cubic ordered Mo0.25W0.75O2 (Pm-3m) by HSE06 (remark: doubtful: the cell and its end members may not have kept one structure) -> excess enthalpy over a mechanical mixture of Fm-3m MoO2 and Fm-3m WO2 -345.1 meV atom⁻¹